Calculations on a film of Fm-3m Na2O(111) on Cm ScAl3N4(010) [wurtzite (11-20)] with r2SCAN+rVV10 with HSE06 band edges yield an E_v(Na2O) - E_v(ScAl3N4) of 1.31 eV and an E_c(Na2O) - E_c(ScAl3N4) of -0.141 eV. Calculations on a film of F-43m ZnTe(110) on Ia-3 Lu2O3(110) with r2SCAN+rVV10 with HSE06 band edges yield an E_v(ZnTe) - E_v(Lu2O3) of 2.43 eV and an E_c(ZnTe) - E_c(Lu2O3) of -1.25 eV. Calculations on a film of R-3c Al2O3(0001) on F-43m InP(111)A, fit 2 with r2SCAN+rVV10 with HSE06 band edges yield an E_v(Al2O3) - E_v(InP) of -3.68 eV and an E_c(Al2O3) - E_c(InP) of 3.14 eV. With r2SCAN+rVV10 with HSE06 band edges, we obtain for a film of I-42d AgInS2(101) on Fm-3m PbS(110) an E_v(AgInS2) - E_v(PbS) of -0.341 eV and an E_c(AgInS2) - E_c(PbS) of 0.669 eV. With r2SCAN+rVV10 with HSE06 band edges, we obtain for a film of R-3 La4Ti3O12(0001) on Pnma SnSe(100) an E_v(La4Ti3O12) - E_v(SnSe) of -2.19 eV and an E_c(La4Ti3O12) - E_c(SnSe) of 1.32 eV. With r2SCAN+rVV10 with HSE06 band edges, we obtain for P3121 GaAsO4(01-12) on P3121 GeO2(10-11) an E_v(GaAsO4) - E_v(GeO2) of 0.0891 eV and an E_c(GaAsO4) - E_c(GeO2) of -0.0330 eV. Calculations on Fm-3m SrF2(110) on Ia-3 La2O3(110) with r2SCAN+rVV10 with HSE06 band edges yield an E_v(SrF2) - E_v(La2O3) of -3.32 eV and an E_c(SrF2) - E_c(La2O3) of 0.845 eV. Calculations on a film of R-3c AlF3(11-20) on P42/mcm AgTaF6(102), fit 3 with r2SCAN+rVV10 with HSE06 band edges yield an E_v(AlF3) - E_v(AgTaF6) of -4.57 eV and an E_c(AlF3) - E_c(AgTaF6) of 0.981 eV. With r2SCAN+rVV10 with HSE06 band edges, we obtain for a film of R-3c LaAlO3(10-14) on Pnma LaGaO3(001) an E_v(LaAlO3) - E_v(LaGaO3) of -0.0234 eV and an E_c(LaAlO3) - E_c(LaGaO3) of -0.284 eV. With r2SCAN+rVV10 with HSE06 band edges, we obtain for a film of P43212 SiO2(001) on Cmc21 Ge2ON2(110) an E_v(SiO2) - E_v(Ge2ON2) of -0.920 eV and an E_c(SiO2) - E_c(Ge2ON2) of 2.21 eV. Calculations on a film of Fm-3m CaS(100) on F-43m BeS(110) with r2SCAN+rVV10 with HSE06 band edges yield an E_v(CaS) - E_v(BeS) of 0.980 eV and an E_c(CaS) - E_c(BeS) of 0.297 eV. Calculations on a film of Pm-3m BaSnO3(100) on P4/nmm ThOTe(001) with r2SCAN+rVV10 with HSE06 band edges yield an E_v(BaSnO3) - E_v(ThOTe) of -0.447 eV and an E_c(BaSnO3) - E_c(ThOTe) of 1.60 eV. With r2SCAN+rVV10 with HSE06 band edges, we obtain for I-43d Bi4Si3O12(100) on P4/mbm KAlF4(001) an E_v(Bi4Si3O12) - E_v(KAlF4) of 0.465 eV and an E_c(Bi4Si3O12) - E_c(KAlF4) of -4.40 eV. With r2SCAN+rVV10 with HSE06 band edges, we obtain for a film of Fm-3m CaSe(100) on Fm-3m Mg2Sn(111) an E_v(CaSe) - E_v(Mg2Sn) of -2.49 eV and an E_c(CaSe) - E_c(Mg2Sn) of 0.315 eV. With r2SCAN+rVV10 with HSE06 band edges, we obtain for a film of F-43m ZnSe(111)A on P63mc CdBr2(0001) [4H polytype] an E_v(ZnSe) - E_v(CdBr2) of 2.79 eV and an E_c(ZnSe) - E_c(CdBr2) of 1.24 eV. With r2SCAN+rVV10 with HSE06 band edges, we obtain for a film of P42/mnm MgH2(101) on Pnma Ca2GeO4(100) an E_v(MgH2) - E_v(Ca2GeO4) of 1.11 eV and an E_c(MgH2) - E_c(Ca2GeO4) of 0.536 eV.